According to r²SCAN, N on S's site in zinc-blende CdS in F-43m (remark: this charge state isn't settled) has a distance from the N atom to its nearest neighbour, S (charge +3) of 1.57 Å, a displacement of the N atom from the lattice site (charge +3) of 1.04 Å, a distance from the N atom to its nearest neighbour, S (charge +2) of 1.66 Å, a displacement of the N atom from the lattice site (charge +2) of 1.29 Å, a distance from the N atom to its nearest neighbour, Cd (charge 0) of 2.23 Å and a displacement of the N atom from the lattice site (charge 0) of 0.07 Å.